Computed values

Within rev-vdW-DF2, a freestanding sheet of O3 Tl4 (P2_1/m, no. 11) (N = 2 layers) is found to have a reciprocal of the direction-averaged inverse hole effective mass of 0.743 m0. As3 Ca12 N4 P1 (Pm, no. 6) was studied in mBJ, where its reciprocal of the direction-averaged inverse hole effective mass equals 0.458 m0.